Computed values

[r²SCAN] scandium indium telluride (ScInTe₃) [Cc], Mn dopant on a Sc site, 1 of 6 replaced (remark: doubtful: the moment doesn't fit the electron count, so bands are partly filled on this k-mesh): net spin moment of the cell = 4.143 μB, largest spin moment on one atom = 4.325 μB
[MS1] Ag2FeSnS4 [Fmm2], Al substituting for Sn, 1 in 4 (remark: doubtful): net spin moment of the cell = 0.128 μB, largest spin moment on one atom = 3.346 μB
[GAM] lithium gallium manganese oxide (LiGaMn₂O₆) [R3], neutral O vacancy (site 1 of 2), 40-atom supercell: net spin moment of the cell = 26 μB, largest spin moment on one atom = 3.569 μB
[PBEsol+SOC] BaSiSe₃ [C2/m], As dopant on a Se site (3-fold site), 8.33% As doping: net spin moment of the cell = 0.996 μB, largest spin moment on one atom = 0.277 μB, largest orbital moment on one atom, in size = 0.010 μB